Computed values

Calculations on Sc4Zn3Al (R-3m, No. 166) with GGA-PBEsol yield a c33 of 191.4 GPa, a c44 of 43.01 GPa, a Voigt-Reuss-Hill Poisson ratio ν_VRH of 0.254, a speed of sound (longitudinal, polycrystalline) of 5.685 km s⁻¹, an isotropic aggregate VS of 3.265 km s⁻¹ and a Debye temperature from elastic constants of 410.4 K.
With GGA-PBEsol, we obtain for Y2Ga2AlN5 (R3m, No. 160) an enthalpy of formation of -0.9 eV atom⁻¹.
With GGA-PBEsol, we obtain for In2Al3As5 (R3m, No. 160) a B0 of 65 GPa.
Calculations on CaS2 (Cmcm) with HSE yield a calculated energy gap of 1.6 eV.
With HSE06+D3(BJ), we obtain for TeS2 (tellurium disulfide) (P-3m1, No. 164) (-1.5% biaxial strain in the (0001) plane) a calculated min. direct gap of 0.917 eV.
With GGA-PBEsol, we obtain for Y6C2NO3 (C2/m) (at 4 GPa) (remark: without LO-TO splitting) a maximum zone-center phonon frequency (no LO-TO splitting) of 570 cm^-1.
Calculations on ZnTe (P63mc) with r²SCAN yield a lowest optical phonon frequency at Γ (imaginary shown as negative) of 26.97 cm^-1, a mean high-frequency relative permittivity of 7.782 and a long-wavelength index of refraction (isotropic average) of 2.790. Measurements on ZnTe (F-43m) find an electronic permittivity of 7.3 (optical dielectric constant). Measurements on ZnTe (zincblende, F-43m) find a refractive index of 2.8 (at 1030 nm).
With r²SCAN, we obtain for Zn3CoN (P4/mmm, No. 123) (+2% uniaxial strain along [001], other dimensions held) a net spin moment of 0.2 μ_B/atom.